Calculated properties

TlBaAsS4 (P21/m) by r²SCAN+rVV10 → energy above hull (E_hull) 3 meV/atom, cohesive energy E_c 3.81 eV/atom, calculated density 4.70 g/cm3, SOC-corrected formation energy -0.941 eV/atom
BaAl2Ti2O8 (P-3), electrons by r²SCAN + spin-orbit coupling (remark: The electrons are so heavy that they may hop rather than move in bands, which the calculation assumes) → maximum PF/τ at 300 K 14 ×10¹⁰ W/(m K² s), maximum PF/τ at 600 K 12 ×10¹⁰ W/(m K² s), maximum PF/τ at 900 K 9.5 ×10¹⁰ W/(m K² s)